Simulation summary

## breithauptite (NiSb) in P63/mmc
PBEsol results
average DOS within approximately ±0.2 eV of the Fermi level: 0.503 states/eV per atom
mean Fermi speed: 6.155 10⁵ m/s

## TaSiAs(100) in P4/nmm, film thickness 10.4 Å
r2SCAN+rVV10 results
average DOS within approximately ±0.2 eV of the Fermi level: 0.412 states/eV per atom

## HfZr<sub>3</sub>O<sub>8</sub> in P1
MACE-MPA-0 (machine-learned potential) results
formation energy: -3.6 eV atom⁻¹

## ZnCdP<sub>2</sub>O<sub>7</sub> in C2
PBE results
remark: doubtful: the cell and its end members may not have kept one structure
enthalpy of mixing ΔH<sub>mix</sub> from the C2/m end members Zn<sub>2</sub>P<sub>2</sub>O<sub>7</sub> and Cd<sub>2</sub>P<sub>2</sub>O<sub>7</sub>: 4.351 meV/atom

## zirconium nitride (ZrN) in P6<sub>3</sub>/mmc, (10-10)-oriented surface, film thickness 8.2 Å
LDA results
surface energy per unit area: 2.6 J/m^2

## hafnium disulfide (HfS<sub>2</sub>), freestanding sheet
LDA results
CBM depth below vacuum: 5.4 eV

## Hf<sub>2</sub>SnS<sub>6</sub> in C2/m, freestanding sheet, 1-layer slab
r2SCAN+D3(BJ) results
CBM depth below vacuum: 5.4 eV

## Sc<sub>3</sub>InN<sub>4</sub>(100) in I4/mmm, film thickness 11.3 Å
HSE03 results
calculated bandgap energy: 2.1 eV

## BST50 (BaSrTi<sub>2</sub>O<sub>6</sub>) in Amm2
PBE results
unit-cell parameter a: 7.918 Å
lattice parameter b: 5.692 Å
c: 5.727 Å

## CoCuAs<sub>4</sub>(110) in P-1, film thickness 8.7 Å
PBE results
E<sub>vac</sub> − E<sub>F</sub>: 4.9 eV

## Mg<sub>3</sub>ZnO<sub>4</sub> in C2/m
HSE06+D3(BJ) results
calculated minimum direct energy gap: 5.242 eV

## LaPtSi<sub>3</sub> in Fmm2
PBE results
calculated bandgap energy: 0.0 eV